Calculated properties

Q: What does PBEsol give for tetragonal Al2Ga2NSb3 (space group P-4m2)?
A: The mean atomic volume is 23.7 Å³ per atom.

Task: estimate the AM05 result for HfZrN2 (space group P-6m2) (P-6m2 order with 17% unlike pairs).
Answer: mean atomic volume 11.5 Å³ per atom